r²SCAN+rVV10 gives the band of the antisymmetric deformation of CH3 bonded to C (mixed with the C-O stretch of O bonded to C and Ir; 9 modes per cell) at the reacting site after the step Si-H* + Ir(acac)3 → Si-Ir(acac)2* + Hacac on H-passivated Si(100)-2×1 surface made up of H–Si–Si–H dimers (A_cell = 1.2 nm²) (remark: the product may have lower forms) a harmonic vibrational frequency of the band's lowest mode of 1427 cm⁻¹ and a maximum harmonic wavenumber among the band's modes of 1483 cm⁻¹.